{"compound": "Sr0.1Ba0.9WO4", "space_group": "I41/a", "system": "random alloy", "method": "r2SCAN meta-GGA", "mixing energy [meV/atom]": 2.3, "interaction parameter [eV per shared site]": 0.151, "density [g/cm³]": 6.33, "volume above Vegard's law [%]": 0.0}
{"compound": "beta-SrCN2", "space_group": "R-3m", "system": "Sr vacancy", "method": "HSE06 hybrid DFT", "remark": "further charges may be stable", "transition level above valence band (0/-2) [eV]": 1.35, "transition level below conduction band (0/-2) [eV]": 3.03}
{"compound": "Ag3PSe4", "space_group": "Pmn21", "method": "r2SCAN with HSE06 band edges", "p type limit above valence band [eV]": 0.00, "n type limit below conduction band [eV]": 0.67}
{"compound": "LaYbSe₃ (0 0 1) surface", "space_group": "Cmcm", "system": "outermost layer Se, subsurface Yb and, on the other side, outermost layer LaSe, subsurface Se", "method": "r2SCAN+rVV10", "mean surface energy [J/m²]": 0.87, "mean tensile surface stress averaged over directions [N/m]": -0.5}